| formula | system | functional | remark | isotropic ²⁷Al hyperfine coupling a [MHz] | axial ²⁷Al hyperfine coupling b (A∥ = a + 2b) [MHz] |
|---|---|---|---|---|---|
| 2H-AlN | carbon-on-nitrogen substitution, charge 0, spin 1/2, about Cs symmetry, nucleus: Al with 4 N at 1.89 to 1.92 Å, 4.79 Å from the atom with the most spin | DD-PBE0 on HSE06 geometries | the isotropic part lacks core polarization | 5.59 | 1.46 |
| α-Al2O3 | carbon-on-oxygen substitution neighboring an oxygen monovacancy, charge +1, spin 1/2, about C1 symmetry, nucleus: Al with 4 O at 1.77 to 2.03 Å and 1 C at 1.87 Å, 1.87 Å from the atom with the most spin | HSE06 | the isotropic part lacks core polarization | -30.8 | 2.86 |